Compound; Space group; Case; Method; Result; expt.
tetragonal Mn-Fe-Al compound MnFe2Al3; P4/mmm, no. 123; no spin; r²SCAN; "ρ_calc 5.87 g/cm^3; energy of cohesion 3.88 eV per atom; N(EF) 1.306 per eV per atom"; -
eta-carbide Mo4Co2C; -; -; GGA-PBEsol; "ρ_calc 9.82 g/cm^3; ΔE vs. competing phases 10 meV per atom; N(EF) 1.02 per eV per atom"; -
orthorhombic chromium zirconium nitride CrZrN2; Pnma, no. 62; -; r²SCAN; "ρ_calc 6.81 g/cm^3; ΔE vs. competing phases 24 meV per atom; energy of cohesion 6.07 eV per atom; N(EF) 0.05 per eV per atom"; -
RbKSiO3; Ama2; -; r²SCAN; "ρ_calc 3.19 g/cm^3; ΔE vs. competing phases 24 meV per atom; energy of cohesion 4.96 eV per atom"; -
Ti4BeN2; Cmcm; -; r²SCAN; "ρ_calc 4.68 g/cm^3; ΔE vs. competing phases -6 meV per atom; energy of cohesion 5.87 eV per atom; N(EF) 0.37 per eV per atom"; -
cubic gadolinium cadmium selenide Gd2CdSe4; Fd-3m, no. 227; -; r²SCAN+rVV10; "ρ_calc 6.05 g/cm^3; ΔE vs. competing phases 34 meV per atom; energy of cohesion 4.67 eV per atom"; Gd2CdSe4 (Th3P4 type, I-43d): density 6.94 g/cm³
anti-ThCr2Si2-type La2BiO2; -; -; r²SCAN; "ρ_calc 7.28 g/cm^3; ΔE vs. competing phases -101 meV per atom; energy of cohesion 6.09 eV per atom; N(EF) 0.15 per eV per atom"; -
spinel manganese chromite; -; -; r²SCAN+U; "ρ_calc 4.91 g/cm^3; ΔE vs. competing phases -46 meV per atom"; density 4.97 g/cm³ (spinel)
L21-Ni2TiAl; -; -; r²SCAN; "ρ_calc 6.40 g/cm^3; ΔE vs. competing phases -53 meV per atom; energy of cohesion 5.02 eV per atom; N(EF) 0.83 per eV per atom"; density 6.38 g/cm³ (DO3)
tetragonal CuGa3P2Se2; P-4m2, no. 115; -; r²SCAN; "ρ_calc 4.87 g/cm^3; ΔE vs. competing phases 8 meV per atom; energy of cohesion 3.57 eV per atom"; -
tetragonal Ag2BeSiS4; I-4, no. 82; -; r²SCAN; "ρ_calc 4.14 g/cm^3; ΔE vs. competing phases -3 meV per atom; energy of cohesion 3.91 eV per atom"; -
orthorhombic InAsS; Pnma, no. 62; -; r²SCAN+rVV10; "ρ_calc 4.98 g/cm^3; ΔE vs. competing phases 58 meV per atom; energy of cohesion 3.38 eV per atom"; -
rhombohedral ordered Hf0.5Zr1.5C; R-3m, no. 166; -; r²SCAN; "ρ_calc 7.72 g/cm^3; ΔE vs. competing phases 32 meV per atom; energy of cohesion 7.16 eV per atom; N(EF) 0.53 per eV per atom"; -
hcp Ru; P63/mmc; -; r²SCAN; "ρ_calc 12.44 g/cm^3; energy of cohesion 6.30 eV per atom; N(EF) 0.773 per eV per atom"; density 12.37 g/cm³ (close-packed hexagonal, 298 K), cohesive energy 642.7 kJ/mol (enthalpy of atomisation at 298 K)
monoclinic sodium copper zinc fluoride NaCuZn2F7; C2/c, no. 15; -; r²SCAN+U+rVV10; ρ_calc 4.49 g/cm^3; -
Ba2V3O9; P21; -; r²SCAN; "ρ_calc 4.54 g/cm^3; ΔE vs. competing phases 3 meV per atom; energy of cohesion 6.08 eV per atom"; -